{"compound": "strontium digallide", "space_group": "P6/mmm", "system": "at the lattice parameters of LaGa2", "method": "OFR2", "density of states within about 0.2 eV of the Fermi level [states/eV per atom]": 0.519, "mean Fermi velocity [10⁵ m/s]": 4.635}
{"compound": "A15 PtTi3", "system": "under an applied pressure of 4.5 GPa", "method": "SevenNet-0 (machine-learned potential)", "lowest optical phonon at the zone centre (negative if imaginary) [cm⁻¹]": 75.88}
{"compound": "AlB4N5", "space_group": "I-4", "system": "+4.5% biaxial (001) strain at constant perpendicular cell length", "method": "PET-MAD-S 1.6 (machine-learned potential)", "energy relative to the unstrained cell [meV/atom]": 60.34, "mean in-plane stress, positive in tension [GPa]": 29.22}
{"compound": "Au3NbSe2Te2", "space_group": "Cmm2", "method": "DFT (PBEsol)", "volume [Å³ per atom]": 28.2}